Calculated properties

LDA run on a parallel bilayer of InSe midway between AbbA BccB and AbbA CaaC stacking, at -2% biaxial strain, sites lettered from the bottom, anions in capitals (remark: not checked against measurements) finished: stacking energy relative to AbbA BccB = 17.98 meV per unit cell, vertical distance between the nearest atomic planes of adjacent layers = 3.052 Å